Computed values

According to r2SCAN+D4 with independent particles and r2SCAN+D4's gap, where absorption reaches 1 per μm, mercury(II) iodide (#33) has a photon energy at which the absorption coefficient reaches 1 μm⁻¹ of 1.90 eV.
According to DFT-r2SCAN, La₃Cu₃Sb₄ (#220) has a theoretical E_g (direct) of 0.43 eV.
According to r2SCAN+rVV10, Ba3Cd2As4 (C2/m) has a −ε_1/ε_2 at 800 nm of 0.00.
According to r2SCAN+rVV10, HfGeSe (#129) has a solar absorptance of a flat surface of 53 %, a −ε_1/ε_2 at 633 nm of 0.00, a reflectance (633 nm) of 40 %, a daylight transmittance at a film thickness of 200 nm of 0.0 % and a ΔR between polarizations at 633 nm of 4 points.
According to r2SCAN+rVV10, LiRaBr₃ (#140) has a lowest optical phonon frequency at Γ of 14 cm⁻¹, a highest phonon frequency at Γ with the non-analytical term correction of 310 cm⁻¹ and a mean polar phonon frequency of 61 cm⁻¹.
At the DFT-r2SCAN level, rock-salt thorium monophosphide shows a solar absorptance of a flat surface of 49 %, a −ε_1/ε_2 at 633 nm of 0.00, a reflectance (633 nm) of 15 %, a daylight transmittance at a film thickness of 10 nm of 69 %, a ΔR between polarizations at 633 nm of 0 points and a median-to-maximum ratio of the plasma frequencies along the three principal axes of 1.
At the DFT-PBE level, Ni₂PdSi (#140) shows a volume of 12 Å3/atom.
According to DFT-PBEsol, HfBH (#166) has a ρ(300 K) of 6 uOhm cm.
At the r2SCAN with the coupling to phonons level, Y₂RhIr (#225) shows a r2SCAN Sommerfeld coefficient of 3.75 mJ/(mol K²).
According to DD-r2SCANH with spin-orbit coupling, beta-trimagnesium diarsenide has a DD-r2SCANH minimum direct gap minus fundamental gap of 0.27 eV.
At the DFT-PBEsol level, Zr₃MoSb₂ (#115) shows a density of 8.21 g/cm^3 and a Fermi-level density of states of 0.53 per eV per atom.
At the Boltzmann equation in r2SCAN level, Y₂OS₂ (#14) shows an average lattice thermal conductivity at 300 K (r2SCAN) of 3.9 W/m-K.
According to DFT-r2SCAN, Sr₂BiSbO₆ (#148) has a total magnetic moment per atom of 0.0 μ_B/atom.
According to r2SCAN+rVV10, KClF (#139) has a formation energy of -2.1 eV per atom.
At the AMSET (r2SCAN's bands fitted to HSE06's, with spin-orbit coupling) level, RbAuS (#63) (temperature: 300, bands: hse06, carriers: holes, doping: 19) shows a second-best-axis μ_p at 300 K computed with AMSET of 3 cm²/(V s), a relative contribution of polar optical phonons to hole scattering in the pure crystal at 300 K of 99 %, an AMSET carrier mobility at a p-type doping level of 10¹⁹ cm⁻³ and T = 300 K of 9 cm²/(V s), an AMSET-predicted p-type electrical conductivity at a carrier density of 10¹⁹ cm⁻³ and T = 300 K of 14 S/cm and a Seebeck coefficient calculated with AMSET at 300 K and a hole concentration of 10¹⁹ cm⁻³ of 339 uV/K.
At the r2SCAN+rVV10 level, CdAlSbSe (Pmn21) shows a volume of 29 Å3/atom.